First-principles data

r2SCAN+rVV10 run on MgCp2 adsorbed on hydroxylated monoclinic ZrO2(-111), with 4.5 bridging OH per nm², adsorbed as the whole molecule, 0.75 per square nanometre (remark: partly dissociated, with a bond stretched by over 18%; a bond of the surface opens) finished: shortest bond from adsorbate C to surface Zr = 2.68 Å, shortest bond from adsorbate Mg to surface O = 2.00 Å, largest change in Mg-C bond length on adsorption = 1.106 Å, largest change in C-C bond length on adsorption = -0.031 Å, largest change in C-H bond length on adsorption = 0.010 Å